Computed values

Task: estimate the DFT (r2SCAN) result for the (101) surface of U3Si2C2 (I4/mmm) (ending in half a plane of U over U and C).
Answer: magnetization integrated within the sphere around each topmost U atom 2.54 μB

Task: estimate the DFT (r2SCAN) result for the (111) face of Fe$_3$Ir (Fm-3m) (top layer a half-occupied layer of Fe, then Fe and Ir).
Answer: magnetization integrated within the sphere around each topmost Fe atom 3.06 μB and magnetization integrated within the sphere around each topmost Ir atom 0.84 μB

Q: What does DFT (r2SCAN) give for the (110) face of Ag$_2$CuF$_8$Y (P-1) (top layer F, then F and 2 F)?
A: The magnetization integrated within the sphere around each topmost Ag atom is 0.37 μB and the magnetization integrated within the sphere around each topmost Cu atom is 0.73 μB.

Q: What does DFT (r2SCAN) give for the (10-10) face of GaPdU (P-62m) (top layer a half-occupied layer of GaPdU, then Ga)?
A: The magnetization integrated within the sphere around each topmost U atom is 2.70 μB.